Calculated properties

DFT-PBEsol predicts that VTiBa$_2$S$_6$ (space group #164) (+1.5% uniaxial strain along [11-20], other dimensions held) (remark: doubtful) has a density of states within about 0.2 eV of the Fermi energy of 0.341 states/eV per atom.
DFT-PBE gives Co$_2$ZnGe (space group #225) (on the lattice of FeCo2Ge) a density of states within about 0.2 eV of the Fermi energy of 0.683 states/eV per atom, an average band velocity magnitude at E$_F$ of 2.497 10⁵ m/s, a spin polarization near the Fermi level of 16.58 % and a largest local magnetic moment (spin contribution) of 0.070 Bohr magnetons.
DFT-PBEsol gives Co$_4$ZrSrGe$_4$ (space group #12) a density of states within about 0.2 eV of the Fermi energy of 0.666 states/eV per atom.
DFT-PBEsol predicts that Ti$_3$CN$_2$ (space group #139) (on the lattice of Hf3CN2) has a density of states within about 0.2 eV of the Fermi energy of 0.443 states/eV per atom, an isotropically averaged Drude plasma energy of 5.151 eV, an in-plane Drude plasma frequency of 5.805 eV, a Drude ħω_p (c-axis component) of 3.491 eV, a directionally averaged resistivity–mean free path product of 9.896 10⁻¹⁶ Ω m² and a ρ$_{0λ}$ within the basal plane of 8.047 10⁻¹⁶ Ω m².
DFT-PBEsol predicts that Co2HfSi2 (space group I4/mmm) (+2.4% biaxial strain in the (001) plane, other dimensions held) has a density of states within about 0.2 eV of the Fermi energy of 0.612 states/eV per atom and an avg. in-plane stress (+ = tension) of 9.763 GPa.
revTPSS predicts that InAg$_2$ (space group #194) (at 6 GPa) has a density of states within about 0.2 eV of the Fermi energy of 0.193 states/eV per atom.
PW91 predicts that CrNi3 (space group I4/mmm) (at 6 GPa) has a density of states within about 0.2 eV of the Fermi energy of 0.904 states/eV per atom, an average band velocity magnitude at E$_F$ of 2.593 10⁵ m/s, a spin polarization near the Fermi level of 33.36 % and a largest local magnetic moment (spin contribution) of 1.158 Bohr magnetons.
optB88-vdW predicts that rock-salt hafnium carbide (space group #225) (-3% uniaxial strain along [001]) has a density of states within about 0.2 eV of the Fermi energy of 0.136 states/eV per atom, a total energy per atom referenced to zero strain of 18.90 meV/atom and a σ (uniaxial, tension positive) of -16.66 GPa.